r²SCAN run on F_i at the tetragonal MoSi2(110)/N-terminated WC-type TaN(0001) coincidence-lattice interface, Γ = 1/0.71 atoms/nm², 4:9 interface supercell, twisted by 0.1°, TaN lattice strained 2.8% and 2.5% (remark: this method missed its lab check; an idealized interface, with no sites tried inside the TaN; the fracture surfaces are metastable; the host has moments that may be an artifact) finished: change in Griffith work of interfacial separation per solute atom (Rice-Wang, negative if embrittling), solute on the TaN fracture surface = -3.31 eV, solute effect on work of separation, ΔW_sep per unit area, solute on the TaN cleavage surface = -0.75 J/m^2
G0W0@ωB97X-D3(BJ)//ωB97X-D3(BJ) run on gaseous SnF4(CO), name: carbonyltetrafluorotin (remark: not checked against measurements) finished: E_B of occupied level 8 (numbered from the HOMO, degenerate levels grouped) = 19.5 eV, E_B of occupied level 9 (numbered from the HOMO, degenerate levels grouped) = 21.1 eV, E_B of occupied level 10 (numbered from the HOMO, degenerate levels grouped) = 36.3 eV, E_B of occupied level 11 (numbered from the HOMO, degenerate levels grouped) = 37.2 eV, E_B of occupied level 12 (numbered from the HOMO, degenerate levels grouped) = 37.2 eV
PBE0-D3(BJ)//ωB97X-D3(BJ) run on gas-phase formation of Co(OOH)(CO)3 and CH3CHCH2 from Co(CH2CHCH2)(CO)3 and H2O2 by protonolysis (remark: the same calculation in ωB97M-V missed its lab check on activation energies) finished: activation enthalpy at 298 K relative to the separated reactants on the singlet surface = 79.6 kJ/mol
HSE run on 3C-silicon carbide, Rh_Si defect, net magnetization 1 μB (q = 0), 2 μB (q = -1) (remark: the carrier changes its orbital on the way; such barriers missed their lab check, and real ones can be far lower) finished: height of the crossing point above the initial-state minimum in the configuration coordinate diagram, electron capture at q = 0 = 0.05 eV, Marcus electron-capture barrier, q = 0 = 0.05 eV
RPBE//rev-vdW-DF2 run on dissociation of adsorbed CH2CCH2 into adsorbed CH2CCH and H on the Hf/N-terminated HfN(100) surface finished: activation barrier relative to the adsorbed reactant = 1.20 eV, saddle-point energy with respect to the gaseous reactant = -0.05 eV
r2SCAN with semicore states run on amorphous indium-gallium oxide (2:1 In:Ga), Ga atom (bonded to 5 O at 1.83 to 2.29 Å), defect-free quenched configuration #5 (remark: such values missed their lab check; a learned potential made the glass) finished: C_Q (e²qQ/h) of ⁷¹Ga = 16.2 MHz
HSE06 + one-dimensional multiphonon theory run on aluminum nitride (AlN), Pt_Al defect, net magnetization 1 μB (q = +2), 2 μB (q = +1) (remark: from an extrapolated curve; other routes probably dominate; such values missed their lab check badly, and real capture can be far faster) finished: direct MPE hole capture cross section at 300 K (initial charge +1) = 1.7e-21 cm², direct MPE hole capture cross section at 150 K (initial charge +1) = 2.3e-22 cm², direct MPE hole capture cross section at 450 K (initial charge +1) = 4e-21 cm², hole capture coefficient C_p at 300 K by direct multiphonon capture, initial charge state +1 = 1.6e-14 cm³/s, apparent activation energy E_σ for hole capture at charge +1, from the cross-section near 300 K = 0.06 eV
rev-vdW-DF2//r2SCAN+rVV10 run on bare InAs(110), etch step *InF + F2(g) → *InF-F + F (on 1 As), where F is shared with In (F2 splitting its F-F bond; once the site has reacted with 1 F2), 1.57 nm² cell (remark: not checked against measurements) finished: reactant adsorption energy before reaction (negative means binding) = -0.21 eV, ΔE_rxn (separated reactants → product) = -5.36 eV
ωB97X-D3(BJ) run on gas-phase ligand exchange between Mo(CH3)F5 and Al(CH3)3 to form Mo(CH3)2F4 and Al(CH3)2F finished: Mo–F interatomic distance for the bond that reacts in the first reactant = 1.84 Å, MBO(Mo–F) for the reacting bond in the first reactant = 0.97, net charge on the Mo atom in reactant 1 by Hirshfeld partitioning = 1.07 e, bond distance d(Al–C) (reactant 2, reacting bond) = 1.96 Å, Mayer bond order of the reacting Al-C bond in the second reactant = 1.05, Hirshfeld (stockholder) charge of aluminum in the second reactant = 0.59 e
r2SCAN+rVV10 run on monoclinic HfO2(001) after amination, with bridge-bonded NH2 at 3.8 nm⁻² and bridge-bonded OH at 3.8 nm⁻², C atom (in C8H25N4Sn; bonded to 3 H and N; 1.8 Å above the adsorbate-free surface's top heavy atom; one of 2 alike) of reacted Sn(NMe2)4 (turned into C8H25N4Sn (with H from the slab, on Hf and N)), 0.95 nm⁻² coverage (remark: the surface is metastable, as it has a lower form; other products may be lower) finished: shortest C–H bond length = 1.09 Å, longest C-H bond distance = 1.10 Å, bond distance R(C–N) = 1.47 Å
r²SCAN run on germanium telluride (GeTe) [R3m, rhombohedral], polar rhombohedral, pulled along [10-1-1], all other stress components relaxed to zero finished: Ge-Te bond length (most elongated bond of this type) under a tensile strain of 6.9% = 3.584 Å, Ge-Te bond length (most elongated bond of this type) under a tensile strain of 7.5% = 3.608 Å, Ge-Te bond length (most elongated bond of this type) under a tensile strain of 8.8% = 3.658 Å, Ge-Te bond length (most elongated bond of this type) under a tensile strain of 10% = 3.707 Å, Ge-Te bond length (most elongated bond of this type) under a tensile strain of 12.5% = 3.800 Å
r²SCAN run on amorphous indium-gallium oxide (1:2 In:Ga), O atom (bonded to 2 In and 1 Ga; 2.78 Å from the defect) at interstitial H (charge +1; as a hydroxyl; nearest metals Ga at 2.4 Å, In at 2.8 Å, Ga at 2.8 Å, In at 3.0 Å and Ga at 3.1 Å) (remark: such values missed their lab check; a learned potential made the glass) finished: ¹⁷O C_Q = 5.91 MHz, η (EFG) = 0.44
PBEsol on r2SCAN+rVV10 geometries run on Pb substituting for Ba at the 180° domain wall on (100) in tetragonal BaTiO3, epitaxially strained to SrTiO3 (a and b fixed), charge state q = 0, defect at fractional coordinates (0, 0, 0) of the non-polar parent cell, one defect per 65 Å² of wall (remark: not checked against measurements; the defect partly reverses its neighbours) finished: binding energy between defect and domain wall, E_b > 0 for attraction = 0.000 eV, absolute energy difference between the two domains = 0.000 eV
HSE06 on r2SCAN geometries run on reduced-density amorphous InGaZnO4 (ρ = 5.53 g cm⁻³), Zn atom (bonded to 4 O; 3.98 Å from the defect) (the lower in coupling of 2 such) at an O vacancy holding one H (charge -1; as H on metal; the missing O was bonded to 1 Ga and 2 Zn; nearest metals Zn at 1.2 Å, Zn at 1.8 Å, Ga at 1.9 Å, Zn at 3.3 Å and Ga at 3.8 Å) (remark: such values missed their lab check; a learned potential made the glass; it may ionize in a larger cell; metals trap two of the electrons, and in HSE06 such forms are almost never as stable as charge +1) finished: ⁶⁷Zn quadrupolar coupling constant C_Q = -22.3 MHz
PBEsol on r2SCAN+rVV10 geometries run on MFM capacitor at V = 0 (film: Pca21 Hf0.5Zr0.5O2 (001), both electrodes: W (110)), 8 cation planes thick, ordered alloy, bcc W strained to fit the film, abrupt single-domain model, polarization relative to cubic fluorite, Mo replacing the metal in the top electrode's first plane, P pointing away from the top interface (remark: the same calculation in HSE06 missed its lab check) finished: electron injection barrier at the electrode from which the polarization points away = 1.37 eV, φ_Bn at the interface where P points from the film into the electrode = 1.75 eV, φ_Bp at the interface where P points from the electrode into the film = 2.68 eV, hole barrier Φ_h at the interface with positive bound polarization charge = 2.30 eV
harmonic transition-state theory on rev-vdW-DF2 run on reaction Ni(iPr-amd)* → Ni(CH3CH(CH3)NC(CH3)NC(CH3)CH3)* + H* on Al-terminated NiAl(100), iPr-amd: N,N'-diisopropylacetamidinate (remark: this method missed its lab check on barriers; the barrier may be too low, as DFT didn't follow the whole path) finished: log10 of the forward rate constant in s⁻¹ at 200 °C = 7.2, log10 of the forward rate constant in s⁻¹ at 300 °C = 8.3, log10 of the forward rate constant in s⁻¹ at 400 °C = 9.0, log10 of the backward rate constant in site⁻¹ s⁻¹ at 300 °C and unit coverages = 4.7
r2SCAN+rVV10 run on Ru(0001) with 1 ML of H in fcc sites, C atom (in C8H21HfO4; bonded to 3 H and C; C-C 1.52 Å; one of 3 alike) of reacted Hf(OEt)4 (turned into C8H21HfO4 (with H from the slab, on Ru)), 0.63 nm⁻² coverage (remark: other products may be lower) finished: bond distance R(C–H) = 1.09 Å, height along the surface normal, measured from the adsorbate-free slab's topmost heavy atom = 4.2 Å
DD-r2SCAN run on β-Ga2O3 [C2/m], N on O's site next to a vacancy of O, on the O site with 4 Ga neighbours at a mean 2.01 Å and the O site with 3 Ga neighbours at a mean 1.87 Å, net spin 1 μB at charge +2 and 0 μB at charge +1, in a metastable form at charge +1 (remark: such values missed their lab check) finished: free-to-bound emission linewidth at 0 K (electron capture in charge state +2) = 0.56 eV
RPBE run on a single Hf adatom at an A step (with a square microfacet) of Ag(111) (remark: the same calculation in r2SCAN+rVV10 missed its lab check on barriers; the adatom is metastable, as it's lower once it enters or rearranges the surface) finished: upper-terrace diffusion barrier (hopping) = 0.069 eV, E_a for hopping along the step foot = 0.385 eV, descent saddle-point energy for the hop mechanism, relative to the upper-edge adsorption site = 0.793 eV, excess energy of the hop-down transition state over the terrace-hop transition state = 0.724 eV, energy barrier for an adatom at the upper step edge to descend by exchange with a step-edge atom = 0.142 eV, additional step-edge barrier for exchange descent, taken as descent saddle energy minus terrace saddle energy = 0.074 eV
PBEsol on HSE06 geometries run on zinc-blende GaAs [F-43m], O on As's site next to Si on As's site, charge -1, spin 1/2, about C1 symmetry, nucleus: As with 4 Ga at 2.44 to 2.46 Å, 2.46 Å from the atom with the most spin (remark: this charge is never the stable one) finished: quadrupole coupling constant e²qQ/h of ⁷⁵As = -31.8 MHz, net spin within the atom's Voronoi cell = 0.047 electrons
r2SCAN on HSE06 geometries run on c-boron nitride, Fe_B defect, charge -1, spin 2, about D2d symmetry, nucleus: B with 4 N at 1.56 to 1.57 Å, 3.61 Å from the atom with the most spin, mean of 6 alike (remark: in a test radical the isotropic part was over 25% off the all-electron value) finished: isotropic ¹¹B hyperfine coupling constant = -0.09 MHz, ¹¹B anisotropic hyperfine constant b (A∥ = a + 2b) = 0.52 MHz
HSE06 on r2SCAN geometries run on a-In2O3, O atom (bonded to 4 In; 3.00 Å from the defect) at an O vacancy (charge +2; the missing O was bonded to 3 In; nearest metals In at 2.1 Å, In at 2.2 Å, In at 2.4 Å, In at 2.8 Å and In at 3.3 Å) (remark: such values missed their lab check; a learned potential made the glass; the sign means little, as η is near 1) finished: ¹⁷O C_Q = 2.85 MHz
a mean-field microkinetic model on optB88-vdW//rev-vdW-DF2 (worse than guessing on published processes) run on thermal ALD of Mo on Mo(111) from Mo((CH3)3CN)2(N(CH3)2)2, then Si2H6, doses: 10 Pa for 2 s then 100 Pa for 10 s, with 5 s purges (remark: this model missed its lab check; the model has no sink for the precursor's carbon, so any that stays limits growth; no growth of Mo, with solid MoSi2 favoured; that may be false, as this functional puts deposition too far uphill) finished: net Mo growth per cycle at 300 °C = 0.00 atoms/nm², net Mo growth per cycle at 400 °C = 0.00 atoms/nm²
r2SCAN+rVV10 run on M-phase (P21/c) Hf0.5Zr0.5O2 (-111) film with 6 layers of metal ions and vacuum on both sides, Hf and Zr in alternate planes, bare, doped with 1 Ce for Hf per 44 Å² cell, dopants in the second cation layer (remark: not checked against measurements) finished: average bond-vector change from doping in cation layer 1, counting from the doped side = 0.05 Å, average bond-vector change from doping in cation layer 2, counting from the doped side = 0.11 Å, average bond-vector change from doping in cation layer 3, counting from the doped side = 0.03 Å, average bond-vector change from doping in cation layer 4, counting from the doped side = 0.01 Å, average bond-vector change from doping in cation layer 5, counting from the doped side = 0.00 Å, average bond-vector change from doping in cation layer 6, counting from the doped side = 0.00 Å
r2SCAN+rVV10 run on β-Si3N4 (10-10) with surface densities of 4.5 nm⁻² for NH2 and 4.5 nm⁻² for NH, Hf atom (bonded to 4 N, and to 2 N of the surface) of intact adsorbed Hf(NMe2)4, 0.76 nm⁻² coverage finished: shortest Hf–N bond length = 2.08 Å, longest Hf-N bond distance = 2.18 Å, d(Hf–N_surf) = 2.40 Å, height along the surface normal, measured from the adsorbate-free slab's topmost heavy atom = 1.8 Å
r²SCAN run on amorphous indium gallium zinc oxide with an atomic ratio of In:Ga:Zn = 1:1:2, O atom (bonded to 2 Ga and 1 Zn; 2.74 Å from the defect) at interstitial H (charge +1; as a hydroxyl; nearest metals Zn at 2.4 Å, Zn at 2.6 Å, Ga at 2.6 Å, In at 2.8 Å and Ga at 2.8 Å) (remark: not checked against measurements; a learned potential made the glass; without the cell's charged background, about 0.2 eV higher per unit of positive charge; with the core hole its sign may differ) finished: O 1s XPS binding energy shift (initial-state approximation) referenced to the mean of all O sites in the defect-free film = 0.32 eV, change in the atom's initial-state O 1s binding energy on introducing the defect = 0.27 eV
r²SCAN run on diamond (carbon), (B_C–Sn_C) defect complex, most stable configuration of each charge state (remark: the pair may not be bound) finished: defect relaxation volume in charge state -1 at E_F = E_VBM = 18.6 Å³, relaxation volume in charge state -1 with the Fermi level at the conduction band minimum = 17.8 Å³, slope of defect formation energy vs. (001) biaxial tensile strain, charge state -1, Fermi level at VBM = -934 meV/%, rate of change of the formation energy with uniaxial-stress tensile strain along [110], q = -1, Fermi energy at the valence band edge, lowest value over orientations = -464 meV/%, maximum strain derivative of the defect formation energy over orientations, uniaxial tension along [110], charge state -1, Fermi level at the VBM = -458 meV/%
LDA on PBEsol geometries run on tantalum (Ta) [Im-3m, cubic], random distribution of Re on the Ta sublattice, N_defects/N_sites = 12.0/100 finished: density of states at the Fermi level = 0.99 states/(eV atom)
harmonic transition-state theory on RPBE//rev-vdW-DF2 run on the reaction Si2Cl6* → SiCl2SiCl3* + Cl* on Si-terminated PtSi(011) (axes b < a < c) precovered with 3.8 PF3 per nm², 1.58 nm² cell (remark: the layer has a lower arrangement that the search missed; the surface itself rearranges; DFT didn't follow the whole path; may be too fast, as any rise to the separated fragments isn't counted) finished: log10(reaction probability per collision from the gas) at 300 °C, site blocking by the layer ignored = -33.4
ωB97X-D3(BJ) run on gas-phase ligand exchange between MoOF4 and Zn(C2H5)2 to form MoO(C2H5)F3 and Zn(C2H5)F finished: Mo–F interatomic distance for the bond that reacts in the first reactant = 1.84 Å, MBO(Mo–F) for the reacting bond in the first reactant = 0.90, net charge on the Mo atom in reactant 1 by Hirshfeld partitioning = 1.13 e, bond distance d(Zn–C) (reactant 2, reacting bond) = 1.96 Å, Mayer bond order of the reacting Zn-C bond in the second reactant = 0.97, Hirshfeld (stockholder) charge of zinc in the second reactant = 0.48 e
LDA run on HfO2:Ca,Mo (3.12 and 3.12 cat%, respectively) in the monoclinic P21/c phase, fully relaxed, single Hf30CaMoO64 SQS (remark: not checked against measurements) finished: shortest axis of the pseudocubic unit cell = 5.052 Å, intermediate-length cell edge in the pseudocubic setting = 5.145 Å, longest pseudocubic lattice parameter = 5.209 Å
transition-state theory on rev-vdW-DF2//r2SCAN+rVV10 run on amorphous SiO2 with a surface OH density of 4.1 nm⁻², reaction O-H* + SiMe2Cl2 → O-SiMe2Cl* + HCl (first ligand exchange), A_cell = 1.45 nm² (remark: r2SCAN+rVV10 missed its lab check on barriers; one patch of a glass that a learned potential made) finished: common logarithm of the rate coefficient in s⁻¹ for reaction from the adsorbed state at T = 300 °C = 0.5, common logarithm of the rate coefficient in s⁻¹ for reaction from the adsorbed state at T = 400 °C = 2.1